| Compound | Space group | System | experiment | Theory | Remark | Result |
|---|---|---|---|---|---|---|
| Zn3WN4 | Pmn21 | - | - | HSE | - | calculated direct gap E_g^dir 4.08 eV |
| Hf2ZnB2 | No. 65 | - | - | r²SCAN | - | elastic shear modulus 137 GPa; elastic modulus (E) 325 GPa |
| pyrochlore Lu2Ti2O7 | Fd-3m | - | - | TASK | - | calculated difference between the minimum direct gap and the fundamental gap with the TASK functional 0.05 eV |
| hematite (Fe2O3) | - | (0001) surface plane | Fe2O3 (haematite, R-3c): mean surface energy = 1.357 J/m² (surface free energy in vacuo) | r²SCAN | - | surface energy γ 1.33 J/m² |
| palmierite-type K2Sr(SO4)2 | - | - | density = 3.32 g/cm³ (kalistrontite, X-ray density from cell) | r²SCAN | - | mass per unit volume 3.32 g cm⁻³; signed distance to the hull of all other phases (positive above) -10 meV/atom; atomisation energy per atom 4.70 eV per atom |
| 2H-MoSe2 | - | - | formation enthalpy = -234.4 kJ/mol (298 K, fluorine combustion calorimetry) | rev-vdW-DF2 | - | ΔE_f -0.68 eV per atom |
| YMgNi4 | F-43m | - | - | r²SCAN | the magnetic order is undecided | magnetic moment 0.08 μB per atom |
| Th2Al3Si | No. 25 | - | - | the RPA on the volume (on r2SCAN's orbitals) | - | V_RPA 22.19 A^3/atom |